DFT results

Crystal & System & Method & Remark & Result \\
\hline
clean Ru(0001) surface & O atom (bonded to H and C, and to Ru of the surface) of intact adsorbed BuOH, at a coverage of 0.99/nm² & r²SCAN ΔSCF on r²SCAN+rVV10 geometries & its lab check passed, but had no case like this & E$_{B}$(O 1s) (E$_{F}$ = 0, calibrated to one experimental line) 532.96 eV \\
α-cristobalite SiO$_{2}$(101) surface with 4.9 single silanol groups per nm² & O atom (in Cl3H2Hf2O3; bonded to 2 Hf) of the adsorbed product of the step Hf-O-H* + HfCl4 → Hf-O-HfCl3* + HCl (earlier: HfCl4 binds at O-H and loses Cl as HCl, then H2O replaces the grafted group's Cl with OH, releasing HCl (three times)), at a coverage of 0.61/nm² & PBEsol ΔSCF on r²SCAN+rVV10 geometries & its lab check passed, but had no case like this; the product may have lower forms & O 1s core-level binding energy (CLBE, from the surface's pre-adsorption vacuum level, aligned to one measured peak) 536.52 eV; O 1s chemical shift referenced to the substrate's own O 1s line -1.43 eV \\
hydroxylated monoclinic HfO2(-111), with 2.3 terminal OH and 2.3 bridging OH per nm² & surface O atom (bonded to H and Hf, and to Hf of the adsorbate; 0.1 Å above the adsorbate-free surface's top heavy atom) beside intact adsorbed HfF4, coverage 0.76 per nm² & PBEsol ΔSCF on r²SCAN+rVV10 geometries & its lab check passed, but had no case like this & O 1s core-level binding energy (CLBE, from the surface's pre-adsorption vacuum level, aligned to one measured peak) 537.00 eV; O 1s chemical shift referenced to the substrate's own O 1s line 1.65 eV \\
clean a-InGaZnO$_{4}$ slab & surface O atom (bonded to Ga and In, and to Zn of the adsorbate; 0.1 Å below the adsorbate-free surface's top heavy atom) beside intact adsorbed ZnCl2, at a coverage of 0.86/nm² & r²SCAN ΔSCF on r²SCAN+rVV10 geometries & its lab check passed, but had no case like this; one small patch, and a learned potential made the glass & O 1s core-level binding energy (CLBE, from the surface's pre-adsorption vacuum level, aligned to one measured peak) 536.50 eV; O 1s chemical shift referenced to the substrate's own O 1s line 0.47 eV; initial-state term of ΔE$_{B}$(O 1s) relative to the substrate line 0.27 eV; O 1s XPS shift due to final-state effects, measured from the substrate's own peak 0.20 eV \\
hydroxylated α-Al$_{2}$O$_{3}$(0001) termination with 15.3 μ-OH/nm² & O atom (in a molecule with no bond to the surface; bonded to H and C; accepting 2 H bonds from O, donating an H bond to O) of intact adsorbed iPrOH, at a coverage of 0.73/nm² & r²SCAN ΔSCF on r²SCAN+rVV10 geometries & - & O 1s core-level binding energy (CLBE, from the surface's pre-adsorption vacuum level, aligned to one measured peak) 536.54 eV; O 1s chemical shift referenced to the substrate's own O 1s line 2.30 eV; initial-state term of ΔE$_{B}$(O 1s) relative to the substrate line 1.52 eV; O 1s XPS shift due to final-state effects, measured from the substrate's own peak 0.78 eV \\
clean W(110) surface & O atom (in C8H10O2Ru; bonded to C, and to 2 W of the surface) of reacted tricarbonyl(2,3-dimethylbutadiene)ruthenium (split into C8H10O2Ru (on W) and CO (on W)), at a coverage of 0.88/nm² & RPBE ΔSCF on r²SCAN+rVV10 geometries & its lab check passed, but had no case like this; other products may be lower & E$_{B}$(O 1s) (E$_{F}$ = 0, calibrated to one experimental line) 531.30 eV \\
bare Ir(111) & O atom (in CO; bonded to C; one of 2 alike) of reacted CoCp(CO)2 (split into C5H5Co (on Ir) and 2 × CO (on Ir)), coverage 0.98 per nm² & PBEsol ΔSCF on r²SCAN+rVV10 geometries & its lab check passed, but had no case like this; other products may be lower & E$_{B}$(O 1s) (E$_{F}$ = 0, calibrated to one experimental line) 532.25 eV \\
bare CoSi2(111), ending in a Si-Co-Si trilayer & O atom (bonded to C, and to Si of the surface) of intact adsorbed CF3COOH, coverage 0.91 per nm² & RPBE ΔSCF on r²SCAN+rVV10 geometries & its lab check passed, but had no case like this; at best metastable, as a reacted form is lower & E$_{B}$(O 1s) (E$_{F}$ = 0, calibrated to one experimental line) 531.81 eV \\
Mo(110), with half a layer of O in threefold hollows (2×1) & surface O atom (bonded to 3 Mo; level with the surface's top heavy atom; one of 8 alike) & RPBE ΔSCF on r²SCAN+rVV10 geometries & - & E$_{B}$(O 1s) (E$_{F}$ = 0, calibrated to one experimental line) 530.19 eV \\
β-Si3N4(0001) with 6.0 F and 6.0 NH per nm² & O atom (in C4H12HfO4; bonded to C and Hf; one of 2 alike) of reacted Hf(OMe)4 (turned into C4H12FHfO4 (with F from the slab, on Si)), coverage 0.67 per nm² & r²SCAN ΔSCF on r²SCAN+rVV10 geometries & its lab check passed, but had no case like this; other products may be lower & O 1s core-level binding energy (CLBE, from the surface's pre-adsorption vacuum level, aligned to one measured peak) 536.20 eV \\
bare RuAl(110) & O atom (bonded to H and C, and to Ru of the surface) of intact adsorbed CF3COOH, coverage 1.00 per nm² & RPBE ΔSCF on r²SCAN+rVV10 geometries & its lab check passed, but had no case like this & E$_{B}$(O 1s) (E$_{F}$ = 0, calibrated to one experimental line) 533.35 eV \\
Mo(110)–amorphous SiO$_{2}$–Mo(110) junction with O added at an areal density of 1.8 nm⁻² & O atom (bonded to 1 Si at 1.65 Å and 3 Mo at 2.17 to 2.44 Å; 1.5 Å into the amorphous SiO2 from the electrode's outer plane) in a stack & LAK ΔSCF on r²SCAN geometries & atoms' shifts narrowly missed their lab check; one small model of the interface; the stack has a lower, rebuilt form; the oxide's binding energies are probably too high & E$_{B}$(O 1s) relative to E$_{F}$, calibrated to one measured peak 531.60 eV \\